At the rev-vdW-DF2 level, Ni(CH2CHCH2)Cp adsorbed on Ni/Si-terminated NiSi(111) precovered with 1.9 (Cp) per nm² (lateral cell area: 1.54 nm²) (remark: this method missed its lab check on clean surfaces) shows an E_f vs. gas-phase Ni(CH2CHCH2)Cp of -1.98 eV.